Computed values

(010)-oriented cotunnite-type calcium difluoride surface by r²SCAN+rVV10 => surface energy 0.89 J/m2 [expt.: CaF2 (Fm-3m): surface energy 0.45 J/m² (experimental)]
(110)-oriented Ba2 O3 surface (P4/nmm) by r²SCAN => surface energy 0.45 J/m2